Calculated properties

Li2C2O4 [P21/c]; r²SCAN; energy offset between the first and second valence bands 0.00 eV
KCuHfS3 [Cmcm]; r²SCAN; energy offset between the first and second valence bands 0.30 eV
K3TeCl [P21/m]; r²SCAN+rVV10; energy offset between the first and second valence bands 0.00 eV
scheelite-type HfSiO4; r²SCAN; energy offset between the first and second valence bands 0.00 eV
TbHoCl3 [C2/m]; r²SCAN+rVV10; energy offset between the first and second valence bands 0.20 eV
CaB2O4 [Pbcn]; r²SCAN; energy offset between the first and second valence bands 0.00 eV
La2AgAlTe5 [Cmc21]; r²SCAN+rVV10; energy offset between the first and second valence bands 0.09 eV
Cs2Li2SiO4 [P-1]; r²SCAN; energy offset between the first and second valence bands 0.02 eV
VO2F [P1]; r²SCAN; energy offset between the first and second valence bands 0.01 eV
Ba(IO3)2 [C2/c]; r²SCAN; energy offset between the first and second valence bands 0.02 eV
Ca3AlAs3 [Cmce]; r²SCAN+rVV10; energy offset between the first and second valence bands 0.00 eV
Ti2Pt2GaBi [I-42d]; r²SCAN; energy offset between the first and second valence bands 0.00 eV
Li4MoO5 [P-1]; r²SCAN; energy offset between the first and second valence bands 0.05 eV
Li2CoAgH6 [P-3m1]; r²SCAN; energy offset between the first and second valence bands 0.00 eV
PrSc(BO3)2 [R-3]; r²SCAN; energy offset between the first and second valence bands 0.30 eV
BaLaGa3O7 [Cmm2]; r²SCAN; energy offset between the first and second valence bands 0.00 eV
CdPdTeO6 [P-31c]; r²SCAN; energy offset between the first and second valence bands 0.00 eV
Rb6SnCl8 [R-3]; r²SCAN+rVV10; energy offset between the first and second valence bands 1.12 eV
NH4InBr4 [I41/a]; r²SCAN+rVV10; energy offset between the first and second valence bands 0.00 eV
CaAs2O6 [P63/mcm]; r²SCAN; energy offset between the first and second valence bands 0.01 eV
TlHg6Se4Br5 [I4/m]; r²SCAN+rVV10; energy offset between the first and second valence bands 0.10 eV
Tl2Mg3Cl8 [C2/m]; r²SCAN+rVV10; energy offset between the first and second valence bands 0.35 eV
Sn2Se3S [R-3m]; r²SCAN+rVV10; energy offset between the first and second valence bands 0.05 eV
Ruddlesden-Popper Ca4Ti3O10; r²SCAN; energy offset between the first and second valence bands 0.00 eV
SiTeI [C2/m]; r²SCAN+rVV10; energy offset between the first and second valence bands 0.39 eV
Na3Cu3P2 [R-3m]; r²SCAN; energy offset between the first and second valence bands 0.00 eV
Na2SeS [P-6m2]; r²SCAN; energy offset between the first and second valence bands 0.00 eV
C15H16N4O [P-1]; r²SCAN+rVV10; energy offset between the first and second valence bands 0.02 eV
Mg2Be3(PO4)3(OH)·6H2O [P63]; r²SCAN; energy offset between the first and second valence bands 0.00 eV
CaPdO3 [R-3]; r²SCAN; energy offset between the first and second valence bands 0.09 eV
LiVRhGa [F-43m]; r²SCAN; energy offset between the first and second valence bands 1.96 eV
K2Cr2O7 [C2/c]; r²SCAN; energy offset between the first and second valence bands 0.00 eV